An Al-for-Ti substitution in rutile titanium dioxide (M_tot = 1 μ_B at q = 0, M_tot = 0 μ_B at q = -1) was studied in HISS (remark: depends on the cell's size; such barriers missed their lab check, and real ones can be far lower), where its classical barrier for electron capture at charge state 0 (configuration-coordinate diagram) equals 0.60 eV.
gaseous SnH2(AsH3) (name: (arsine)dihydridotin) was studied in G0W0@ωB97X-D3(BJ)//ωB97X-D3(BJ), where its binding energy of occupied level 1 counted down from the HOMO, degenerate levels counted once equals 8.0 eV.
An In atom (bonded to 5 O; 2.61 Å from the defect) at an O vacancy with one H 2.6 Å away (charge -1; as H on metal; the missing O was bonded to 3 In; the metals nearest to the vacant site are In at 1.7 Å, In at 1.8 Å, In at 2.3 Å, In at 3.1 Å and Ga at 3.4 Å) in amorphous In-Ga-Zn oxide (In:Ga:Zn = 2:1:1) was studied in LAK on r2SCAN geometries (remark: such values missed their lab check, which had only other elements; a learned potential made the glass; it may ionize in a larger cell; metals trap two of the electrons, and in HSE06 such forms are almost never as stable as charge +1), where its C_Q(¹¹⁵In) equals -242 MHz.
the reaction Ni(iPr-dad)2* → Ni(CH3CH(CH3)NCHCHNC(CH3)CH3)(iPr-dad)* + H* on Al/Ni-terminated NiAl(110) precovered with 8.5 H per nm² (1.64 nm² cell, iPr-dad: 1,4-diisopropyl-1,4-diazabutadiene) was studied in optB88-vdW//rev-vdW-DF2 (remark: the same calculation in rev-vdW-DF2 missed its lab check on clean surfaces' barriers; any barrier to entering the layer is left out), where its ETS − E(gas-phase reactant) equals -0.44 eV.
H solute at the Σ9 (114)[1-10] STGB in fcc Ir (interstitial impurity, 3.19 impurity atoms per nm²) was studied in r²SCAN (remark: a lower structure may exist), where its shortest H–Ir interatomic distance equals 1.74 Å, its QTAIM (Bader) atomic charge of the H solute equals -0.08 e and its change in grain boundary normal expansion with respect to the clean boundary equals 0.06 Å.
The band of the symmetric Mo-C stretch of CH2 bonded to C and three Mo (mixed with the skeletal bend at CH2 bonded to C and three Mo; skeletal bend at Mo bonded to C and 10 Mo; one mode per cell) at the reacting site before the step Et* + H* → C2H6 (earlier: C2H6 dissociates at a bond to H) on pristine Mo(110) slab (simulation cell of 1.1 nm²) was studied in GGA-PBEsol (remark: not checked against measurements), where its infrared intensity I⊥ (per cell, field perpendicular to the surface plane) equals 0.0 km/mol.
A Cd–Cd defect pair (Cd_{Ga}–Cd_{Ga}) in zinc-blende gallium phosphide (spin-1/2 center with charge -1 and roughly C_2v symmetry) was studied in DD-PBE0 on HSE06 geometries, where its summed spin population Σρ(Cd) equals 0.07 electrons, its summed spin population Σρ(Ga) equals 0.06 electrons and its summed spin population Σρ(P) equals 0.87 electrons.
Within r2SCAN on HSE06 geometries, a Cu–Ba defect pair (Cu_{i}–Ba_{Hf}) in baddeleyite-type hafnium oxide (charge +1, spin 1, about C1 symmetry, nucleus: O with 1 O at 2.04 Å and 4 Hf at 2.14 to 2.75 Å, 4.88 Å from the atom with the most spin) (remark: in a test radical the isotropic part was over 25% off the all-electron value) is found to have an isotropic hyperfine interaction with the oxygen-17 nucleus of -53.1 MHz and an anisotropic ¹⁷O hyperfine coupling constant b (A∥ = a + 2b) of -41.2 MHz.
gaseous ZrCl3(hfac) (name: trichloro(hexafluoroacetylacetonato)zirconium) was studied in ωB97X-D3(BJ), where its Hirshfeld charge on Zr equals 0.65 e, its lowest Cl Hirshfeld atomic charge equals -0.20 e, its Hirshfeld charge of the most positive chlorine atom equals -0.18 e and its Hirshfeld partial charge on the hexafluoroacetylacetonate ligand equals -0.10 e.
gaseous TaCl4(StBu) (name: (tert-butanethiolato)tetrachlorotantalum) was studied in G0W0@ωB97X-D3(BJ)//ωB97X-D3(BJ) (remark: not checked against measurements), where its binding energy of occupied level 7 counted down from the HOMO, degenerate levels counted once equals 12.6 eV, its binding energy of occupied level 8 counted down from the HOMO, degenerate levels counted once equals 12.8 eV, its binding energy of occupied level 9 counted down from the HOMO, degenerate levels counted once equals 13.2 eV, its binding energy of occupied level 10 counted down from the HOMO, degenerate levels counted once equals 13.5 eV, its binding energy of occupied level 11 counted down from the HOMO, degenerate levels counted once equals 13.6 eV and its binding energy of occupied level 12 counted down from the HOMO, degenerate levels counted once equals 13.6 eV.
the reaction Me-amd* → CH3NC(CH3)NCH2* + H* on Ru(10-15) precovered with 3.0 O per nm² (1.35 nm² cell, Me-amd: N,N'-dimethylacetamidinate) was studied in harmonic transition-state theory on optB88-vdW//rev-vdW-DF2 (remark: the same calculation in rev-vdW-DF2 missed its lab check on clean surfaces' barriers), where its log10 of the forward rate constant in s⁻¹ at 200 °C equals 7.3, its log10 of the forward rate constant in s⁻¹ at 300 °C equals 8.3, its log10 of the forward rate constant in s⁻¹ at 400 °C equals 9.1 and its log10 of the reverse rate constant in s⁻¹ at 300 °C, per site at unit coverages equals 9.0.
Within transition-state theory on RPBE with PBEsol's prefactor, an individual Nb atom on the (110) surface of Rh (remark: the same calculation in r2SCAN+rVV10 missed its lab check on barriers; the adatom is metastable, as it's lower once it enters or rearranges the surface) is found to have a per-path rate constant for hopping in the lowest-barrier direction at 25 °C of 7.2e+07 s⁻¹, a per-path rate constant for hopping in the lowest-barrier direction at 100 °C of 5.5e+08 s⁻¹, a per-path rate constant for hopping in the lowest-barrier direction at 250 °C of 5.5e+09 s⁻¹ and a per-path rate constant for hopping in the lowest-barrier direction at 400 °C of 2e+10 s⁻¹.
Co (cobalt) [P63/mmc] (constant hydrostatic P = 8 GPa, tension ∥ [0001], other σij relaxed, σ and ε referenced to the state under P alone) was studied in GGA-PBEsol (remark: past the first instability in PBEsol), where its lateral strain normal to both the tensile axis and [2-1-10] at 12.5% elongation equals -2.0 %, its lateral strain normal to both the tensile axis and [2-1-10] at 15% elongation equals -2.3 %, its lateral strain normal to both the tensile axis and [2-1-10] at 17.5% elongation equals -2.6 %, its lateral strain normal to both the tensile axis and [2-1-10] at 20% elongation equals -2.8 %, its lateral strain normal to both the tensile axis and [2-1-10] at 22.5% elongation equals -3.1 % and its lateral strain normal to both the tensile axis and [2-1-10] at 25% elongation equals -3.3 %.
A surface Zn atom (bonded to H and 2 O; 0.3 Å above the adsorbate-free surface's top heavy atom) beside reacted Si2H6 (split into H4Si2 (on O and Zn) and 2 × H (on Zn)) on pristine (10-10)-oriented slab of wurtzite-phase ZnO (areal coverage of 0.75 per square nanometer) was studied in HSE06 ΔSCF on r2SCAN+rVV10 geometries (remark: its lab check passed, but had no case like this; its calibration, in a metal, may not carry over; other products may be lower), where its binding energy Eb of the zinc 2p3/2 level with respect to the vacuum level of the surface without adsorbates (calibrated to one measured line) equals 1026.55 eV.
interstitial Si near the interface of SiO2 on Si3N4 (6.6 Å into the amorphous Si3N4 from interface 2, bonded to 4 N at charge +4, bonded to 1 H + 2 N + 1 Si at charge -2) was studied in r²SCAN (remark: one site in one model; the glass itself may hold the carrier; includes a wider rearrangement of the stack; its rebonding leaves an atom further out short of a bond; the defect moves or rebonds away from this site; not converged with the cell's size; the same calculation in HSE06 missed its lab check), where its +4/+2 CTL referenced to the VBM of amorphous Si3N4 equals 0.23 eV.
A missing Ti atom in antiferrodistortive strontium titanate (μ_tot(q = 0) = 0 μB, μ_tot(q = -1) = 1 μB, q = 0 in a metastable atomic configuration) was studied in r²SCAN (remark: a lower electronic state was found; one charge is never the lowest (negative U); one charge would lose its carrier to a band; depends on the cell's size; the host itself traps this carrier about as well; may include a distortion of the host itself; this method missed its lab check), where its (0/-) defect level above the top of the valence band equals -0.38 eV and its (0/-) defect level below the bottom of the conduction band equals 2.68 eV.
The reaction O-H* + O-SiCl3* → (O)2SiCl2* + HCl (later ligand exchange; following O-H* + SiCl4 → O-SiCl3* + HCl; the grafted Si is bonded to one O of the surface) on α-cristobalite SiO2(101) with 4.9 single silanols per nm² (1.63 nm² cell) was studied in ωB97M-V//r2SCAN+rVV10 with a CCSD(T) cluster correction (remark: not checked against measurements), where its reaction energy to the separated products equals 0.20 eV, its ΔE_rxn (adsorbed products, before desorption) equals -0.10 eV and its product desorption energy equals 0.30 eV.
Within r2SCAN + T-matrix and Boltzmann transport, Cr on Ga's site in β-Ga2O3 [C2/m] (octahedral Ga site, charge +1, 2 unpaired electrons, no free-carrier scattering, 1e20 defects/cm³) (remark: this method missed its lab check on dopants that give free carriers; leaves out scattering by the defect's spin or reorientation; the change in the bonds probably reaches beyond the atoms calculated) is found to have an avg. phonon-defect scattering rate (ΔM only, f = 1.5 THz) of 0.027 ns⁻¹, an avg. phonon-defect scattering rate (ΔM only, f = 2 THz) of 0.098 ns⁻¹, an avg. phonon-defect scattering rate (ΔM only, f = 3 THz) of 0.47 ns⁻¹, an avg. phonon-defect scattering rate (ΔM only, f = 4 THz) of 3.6 ns⁻¹ and an avg. phonon-defect scattering rate (ΔM only, f = 6 THz) of 7.8 ns⁻¹.
Within HSE06 ΔSCF, a Hf atom (bonded to 6 O at 2.06 to 2.42 Å; 2.1 Å from the defect's centre; 6.8 Å into the amorphous HfO2 from the interface) at an O vacancy (charge 0; 5.3 Å into the amorphous HfO2 from the interface) in a stack of Si(001) with an overlayer of HfO2 (remark: atoms' shifts narrowly missed their lab check; one small model of the interface; the frozen core made Hf's shifts 21% too large in test molecules) is found to have a Hf 4f CLS vs. mean BE inside defect-free a-HfO2 of -0.64 eV.
Within LAK on r2SCAN geometries, Zn-doped 3C-SiC (F-43m) with 3.12% of the Si sites substituted (1.5×10²¹ cm⁻³) (periodically doped with neutral impurities, r2SCAN cell parameters from before doping, excluding SOC) (remark: not checked against measurements; its carriers are neither clearly free nor bound) is found to have a total magnetic moment per dopant of 2 μ_B, a spin magnetic moment at the Zn site of 0.18 μ_B and a magnetic moment on the atoms neighboring Zn of 0.66 μ_B.
Within r²SCAN, hydrogen interstitial (H_i) in amorphous In-Si oxide with In:Si = 14:1 (defect charge -1, three In–H bonds of 1.90, 2.03 and 2.20 Å, nearest O at 2.29 Å from H) (remark: a learned potential made the glass; this method's wavenumbers just missed their lab check) is found to have a highest hydrogen mode frequency, harmonic of 1423 1/cm and a q_Bader(H) of -0.48 e.
Within r²SCAN, a vanadium-for-Si substitution paired with a Sc-for-Si substitution in 4H-silicon carbide (4H polytype, charge state 0, first Si site: 4 C neighbours at 1.88–1.89 Å, second Si site: 4 C neighbours at 1.89–1.90 Å) is found to have a net atomic charge from Bader analysis for one Si atom 3.8 Å from the center of the defect of 2.71 e, a Si Bader charge averaged over 2 atoms located 4.0 Å from the center of the defect of 2.73 e, a net atomic charge from Bader analysis for one Si atom 4.2 Å from the center of the defect of 2.75 e and a Si Bader charge averaged over 2 atoms located 4.4 Å from the center of the defect of 2.74 e.
A Zn atom (bonded to 4 O at 1.92 to 2.06 Å) in amorphous In-Ga-Zn oxide (In:Ga:Zn = 2:1:3) (defect-free, quenched sample 7) was studied in r²SCAN (remark: such values missed their lab check; a learned potential made the glass), where its nuclear quadrupole coupling constant C_Q of ⁶⁷Zn equals 24.2 MHz and its quadrupolar asymmetry parameter ηQ equals 0.45.
Cu migration by the vacancy mechanism in TiSi [Pnma] (on Ti's site, paired with a vacancy of Ti, axes b < c < a) was studied in optB86b-vdW on r2SCAN geometries (remark: not checked against measurements; activation energies built on it missed their lab check), where its migration barrier Em (∥ [010]) equals 3.05 eV, its upper-bound activation energy for migration in three dimensions equals 3.55 eV and its highest saddle-point energy for solute jumps, relative to the most stable solute–vacancy pair equals 1.09 eV.
Within r2SCAN+rVV10, the band of the rock of CH3 bonded to N (mixed with the antisymmetric N-C stretch of CH3 bonded to N; the 3rd highest in wavenumber of 3 such; one mode per cell) at the reacting site after the step SiMe3(NMe2) → SiMe3* + NMe2* on bare β-Si3N4(0001) (1.5 nm² cell) (remark: the product may have lower forms) is found to have a relative weight of the specified vibration in the band of 67 %.
An O atom (neighbours Ga at 1.87 Å (which has 4 O), Zn at 2.19 Å (4 O), In at 2.31 Å (5 O), In at 2.35 Å (5 O); 2.79 Å from the defect) at an O vacancy (charge +2; the missing O was bonded to 3 In and 1 Zn; nearest metals In at 2.4 Å, In at 2.4 Å, In at 2.4 Å, Zn at 2.9 Å and In at 3.2 Å) in amorphous indium gallium zinc oxide with an atomic ratio of In:Ga:Zn = 3:1:2 (broadening of 1 eV, energy axis shifted so the ZnO peak matches experiment) was studied in r2SCAN with a full core hole (remark: not checked against measurements; a learned potential made the glass), where its O K-edge XANES peak height (absolute cross section, peak 1 of 3) equals 1.08 Mb, its O K-edge XANES peak height (absolute cross section, 2nd of 3 peaks) equals 0.49 Mb and its O K-edge XANES intensity at the top of peak 3 of 3 (as a cross section) equals 0.50 Mb.
Within HSE, a Ge dangling bond (backed by two Si and one Ge) with added OH near the interface of SiO2 on relaxed Si0.25Ge0.75(001) (0.9 Å deep in Si0.25Ge0.75, measured from interface 1) (remark: one site in one model; one charge is only metastable; a lower structure may be missing; the passivant also bonds to other atoms; its rebonding leaves an atom further out short of a bond; this method missed its lab check) is found to have a +2/+1 CTL relative to the Si0.25Ge0.75 VBM of -0.32 eV, a +2/0 CTL relative to the Si0.25Ge0.75 VBM of -0.51 eV and a +1/0 CTL relative to the Si0.25Ge0.75 VBM of -0.70 eV.
the aqueous cleavage of the B-N bond of B(NH2)2-NHB(NH2)2 (a cluster model of boron nitride) by HF (3 further explicit waters, etchant at 1 mol/L, associative path) was studied in ωB97M-V/SMD//B3LYP-D4 (remark: this method missed its lab check), where its ΔG of the reactant complex vs. separated reactants (25 °C) equals 7.9 kJ mol⁻¹, its G(TS1) − G(separated reactants) for B–F formation at 25 °C equals 35.2 kJ mol⁻¹, its ΔG(INT1, adduct) at 25 °C relative to separated reactants equals -11.4 kJ mol⁻¹, its second-intermediate free energy referenced to the free reactants (adduct, 25 °C) equals 29.7 kJ mol⁻¹, its ΔG(INT3, adduct) vs. separated reactants at 25 °C equals 10.3 kJ mol⁻¹ and its G(TS4) − G(separated reactants) for B-N cleavage at 25 °C equals 27.4 kJ mol⁻¹.
Within r²SCAN, an O atom (bonded to 2 In and 1 Ga; 2.96 Å from the defect) at an O vacancy holding one H (charge -1; as H on metal; the missing O was bonded to 3 In and 1 Zn; nearest metals In at 1.9 Å, Zn at 2.2 Å, In at 2.3 Å, In at 2.5 Å and Ga at 3.2 Å) in amorphous indium gallium zinc oxide with an atomic ratio of In:Ga:Zn = 4:1:1 (remark: not checked against measurements; a learned potential made the glass; it may ionize in a larger cell; metals trap two of the electrons, and in HSE06 such forms are almost never as stable as charge +1; without the cell's charged background, about 0.2 eV higher per unit of positive charge; with the core hole its sign may differ) is found to have an initial-state ΔBE(O 1s) vs. the O mean in the defect-free film of -0.52 eV and a change in the atom's initial-state O 1s binding energy on introducing the defect of -0.28 eV.
Ar at an interstitial site in ordered Mg0.25Zn0.75Se [P-43m] (ordered alloy, under the most favorable growth conditions for the defect, Δμ_Ar = 0 eV relative to the elemental phase) was studied in r2SCAN with HSE06 band edges (remark: a lower state may be missing; an unsure finite-size correction; not checked against measurements), where its formation energy (charge +3, Fermi level at VBM) equals 2.60 eV.
An O atom (bonded to 2 Si at 1.62 to 1.64 Å with an angle of 144°; 4.1 Å from the defect's centre; 0.6 Å into the amorphous SiO2 from the interface) at a Si vacancy with added H (charge 0; spin moment 1 μB; 3.0 Å into the Si from the interface) in a stack of SiO2/Si(001) stack (structure 3) was studied in HSE06 ΔSCF (remark: atoms' shifts narrowly missed their lab check; one small model of the interface; the mean of any spin-split line; atoms move off their sites), where its O 1s CLS vs. mean BE inside defect-free a-SiO2 equals -0.81 eV.
Al on Ge's site next to interstitial O in diamond-cubic Ge [Fd-3m] (in its lowest form at each charge) was studied in DD-r2SCAN, where its trace of the relaxation volume tensor for q = -1, EF at the VBM equals 15.8 Å³, its charge-state -1 relaxation volume, Fermi level pinned to the conduction band edge equals 8.0 Å³, its biaxial strain coefficient of the defect formation energy ((001) plane, tensile positive), lowest value over all orientations, charge state -1, Fermi energy at the valence-band edge equals -97 meV/%, its maximum dE_f/dε over defect orientations for biaxial tensile strain in the (001) plane, q = -1, EF at the VBM equals -94 meV/%, its strain derivative of the defect formation energy for uniaxial stress along [110] (tensile strain positive), charge state -1, EF at the VBM, minimum over defect orientations equals -82 meV/% and its maximum strain derivative of the defect formation energy over orientations, uniaxial tension along [110], charge state -1, Fermi level at the VBM equals -12 meV/%.